Simulation summary

Crystal; System; Method; Remark; Post-adsorption work function φ [eV]
adsorbate-free Ru(0001); intact adsorbed HfCp2Cl2, at a coverage of 0.99/nm²; r²SCAN on r²SCAN+rVV10 geometries; at best metastable, as a reacted form is lower; 3.36
bare (100) face of TiN; intact adsorbed EtSH, at a coverage of 0.86/nm²; r²SCAN on r²SCAN+rVV10 geometries; -; 2.29
adsorbate-free W(110); reacted InMe3 (split into CH3In (on W) and 2 × CH3 (on W)), at a coverage of 0.88/nm²; r²SCAN on r²SCAN+rVV10 geometries; other products may be lower; 4.32
adsorbate-free Ir(111); adsorbed product of the step HfCl4 → HfCl3* + Cl*, at a coverage of 0.98/nm²; r²SCAN on r²SCAN+rVV10 geometries; the product may have lower forms; 5.64
bare (110) face of RuAl; intact adsorbed SiI4, at a coverage of 1.00/nm²; r²SCAN on r²SCAN+rVV10 geometries; at best metastable, as a reacted form is lower; 5.12
pristine (001) facet of C54-type TiSi2; reacted SiHCl3 (split into Cl2HSi (on Si and Ti) and Cl (on Ti)), at a coverage of 0.64/nm²; r²SCAN on r²SCAN+rVV10 geometries; "the thin slab distorts; the surface is metastable, as it has a lower form; other products may be lower"; 4.02
bare Pnma-NiSi(010) (shortest cell edge along b); reacted N2O (split into N2 (on Ni) and O (on Si)), at a coverage of 0.89/nm²; r²SCAN on r²SCAN+rVV10 geometries; "the thin slab distorts; the surface is metastable, as it has a lower form; other products may be lower"; 4.93
bare (110) face of NiAl; reacted H2O2 (split into 2 × OH (on Al and Ni)), at a coverage of 1.08/nm²; r²SCAN on r²SCAN+rVV10 geometries; other products may be lower; 3.73